Simulation summary

## Cr2Sr2KF11 in I4/mmm
r2SCAN+U results
Curie–Weiss θ: -52 K

## Ni6Ba8N7 in C2/c
r2SCAN meta-GGA results
Curie–Weiss θ: 30 K

## V4MnS8 in P6_3/mmc
r2SCAN meta-GGA results
Curie–Weiss θ: -23 K

## AgCo3(HPO4)2(PO4) in C2/c
r2SCAN+U results
Curie–Weiss θ: 2.6 K

## BaCu2P2O8 in P-1
r2SCAN+U results
Curie–Weiss θ: -15 K

## Tl2Co(H2P2O7)2·2H2O in P-1
r2SCAN+U results
Curie–Weiss θ: -0.44 K

## CoSr2O4 in Cmce
r2SCAN+U results
Curie–Weiss θ: 290 K

## LiTlMnBr6 in P312
r2SCAN+U+rVV10 results
Curie–Weiss θ: -60 K

## RuP3O9 in P-1
r2SCAN meta-GGA results
Curie–Weiss θ: -11 K

## ReSe2Cl12 in Fdd2
r2SCAN+rVV10 results
Curie–Weiss θ: -8.0 K

## VTi2O5 in C2/c
r2SCAN+U results
Curie–Weiss θ: 7.5 K

## HfMnY2O6 in P2_1/c
r2SCAN+U results
Curie–Weiss θ: -8.3 K